Simulation summary

| Crystal | System | Method | Remark | F 1s core-level shift (CLS) from the line of F bound to C in gas-phase CF2 [eV] |
|---|---|---|---|---|
| amorphous HfO2 with 6.7 OH groups/nm² | F atom (in CHF2; bonded to C) of reacted CF2 (turned into CHF2 (with H from the slab, on Hf and O)), coverage = 0.84/nm2 | PBEsol ΔSCF on r2SCAN+rVV10 geometries | not checked against measurements; one small patch, and a learned potential made the glass; other products may be lower | -4.12 |